First-principles data

Formula; Space group; System; Theory; Remark; Result
Ni12P5; P-1; neutral Ni vacancy (12-fold site), 34-atom cell, P-rich; BEEF-vdW; doubtful: it includes the strain energy of another functional's geometry; defect formation enthalpy ΔH_f -0.2 eV
Y5Ru4Ni; P4/mmm; -; PBEsol; -; "c33 200.3 GPa; c44 39.83 GPa; Poisson's ratio ν_H in the Hill approximation 0.316; polycrystalline P-wave velocity 4.790 km s⁻¹; polycrystalline shear wave velocity 2.482 km s⁻¹; Debye temperature (elastic) 311.0 K"
hexagonal U3O8; -; (10-10) facet, 5.9 Å thick layer; r2SCAN; -; net magnetic moment μ 0.2 Bohr magnetons per atom
Ag7Cu2; P-1; (001) surface, 12.0 Å film; PBEsol; -; electronic DOS in a window of about ±0.2 eV centered on the Fermi energy 0.255 states/eV per atom
NaScS2; R-3m; (11-20) facet, 3.7 Å thick layer; r2SCAN; -; surface energy σ 0.6 J/m²
Ta3Nb3Co4Cu2; I4/mmm; -; HSE06; doubtful: the cells may differ in a second way, such as a distortion that only some of them made, so their differences needn't come from the stated change; "electronic DOS in a window of about ±0.4 eV centered on the Fermi energy 0.609 states/eV per atom; excess enthalpy over a mechanical mixture of P4/mmm Ta3Co2Cu and P4/mmm Nb3Co2Cu -12.26 meV/atom"
Ga5AlN2As4; Cm; -; PBEsol; -; electronic DOS in a window of about ±0.4 eV centered on the Fermi energy 0.043 states/eV per atom
RuCuZn2; R-3m; -; r2SCAN; -; average Fermi velocity 4.904 10⁵ m/s
CrCo5; Pm; -; r2SCAN; doubtful; "length of lattice vector a 2.504 angstrom; b lattice parameter 4.000 angstrom; c-axis lattice parameter 6.624 angstrom; theoretical density 8.837 g cm⁻³; average nearest-neighbour interatomic distance 2.459 angstrom; mean bond length at the Cr site for 12-fold coordination 2.499 angstrom"
Zn8Se4TeS3; R3m; -; HSE06; -; theoretical band gap 2.1 eV
B20 NiSi; -; Sn incorporated on the Si sublattice, dopant: Sn, 6.25%; HSE06; -; electronic DOS in a window of about ±0.4 eV centered on the Fermi energy 0.256 states/eV per atom
Nb3Fe7CoAl; P3m1; -; PBEsol+DMFT; not the ground state; "maximum PM-phase persistent d-shell moment 0.983 Bohr magnetons; max. instantaneous d moment 2.042 Bohr magnetons"
Rb2VSe5; C2; (001) surface, 9.8 Å film; PBEsol; not the ground state; net magnetic moment μ 0.0 Bohr magnetons per atom
Ga2Al2AsSb3; Pm; Pb substituting for Ga (site 4 of 4), 1 in 8; r2SCAN; -; "length of lattice vector a 8.702 angstrom; b lattice parameter 4.290 angstrom; c-axis lattice parameter 12.07 angstrom; average distance from the dopant site to its 4 nearest neighbors 2.876 angstrom; per-atom volume change ΔV/V_0 2.329 %"
Mg2SeBr2; C2/m; -; PBEsol+D3(BJ); -; volume 23 Å3/atom
Ti3IrCo2; P4/mmm; Pd substituting for Co, 1 in 8; r2SCAN; -; "electronic DOS in a window of about ±0.4 eV centered on the Fermi energy 0.795 states/eV per atom; electron spin polarization in an energy window around E_F 36.20 %; net magnetic moment of the simulation cell (spin only) 9.443 Bohr magnetons; maximum spin magnetic moment on a single atom 1.596 Bohr magnetons"